## Ba2CuGa3Al4 (P-4m2), neutral Ga vacancy (4-fold site), 30-atom cell, from the pure elements
PBEsol results
defect formation energy: 1.31 eV

## Mo2TaZrS8 (Pmm2, #25)
GFN1-xTB (tight binding) results
remark: doubtful: it relaxed to a cell whose proportions differ from the given one's by over 8%
density of states within about 0.4 eV of the Fermi energy: 0.604 states/eV per atom

## Fe10Cr3V (Amm2, #38)
PBEsol results
density of states within about 0.4 eV of the Fermi energy: 0.929 states/eV per atom
degree of spin polarisation around EF: 17.24 %
maximum spin magnetic moment on a single atom: 2.435 μ_B
energy of mixing ΔE_mix (reference states: Cr2Fe5 and V2Fe5, both in space group I4/mmm): -5.157 meV atom⁻¹

## AuIrV6 (Pm-3, #200), neutral B interstitial (B_i), 32-atom cell
r2SCAN results
density of states within about 0.4 eV of the Fermi energy: 0.974 states/eV per atom

## GaIrCaSrO6 (Cm, #8)
r2SCAN results
mean Sr–neighbor distance (12 nearest neighbors): 2.763 angstrom
mean Ca–neighbor distance (12 nearest neighbors): 2.755 angstrom

## CaP4(010) surface (P2_1/c, #14), 12.9 Å film
HSE06 results
calculated bandgap: 1.38 eV

## ReMoTiS6 (Cm, #8), freestanding sheet, 2 layers
HSEsol results
density of states within about 0.2 eV of the Fermi energy: 0.110 states/eV per atom

## Ga3NiMg2 (Cmcm, #63)
PBEsol results
E_form: -0.27 eV atom⁻¹

## barium aluminum tantalate (R-3m, #166)
HSE06 results
calculated largest energy gap near the Fermi level: 4.855 eV
calculated gap between the highest occupied and lowest unoccupied levels: 4.855 eV

## GaZnAu6 (C2/m, #12)
HSEsol results
remark: doubtful
density of states within about 0.4 eV of the Fermi energy: 0.213 states/eV per atom

## NbNiO4(100) surface (C2/m, #12), 11.4 Å film
PBEsol results
density of states within about 0.2 eV of the Fermi energy: 0.259 states/eV per atom
degree of spin polarisation around EF: 3.62 %
maximum spin magnetic moment on a single atom: 1.054 μ_B

## MoSi2-type AlAu2, Cu dopant on an Al site (Cu_Al), 1 in 9
AM05 results
remark: doubtful: it includes the strain energy of another functional's geometry
substitution energy E_sub: 1.00 eV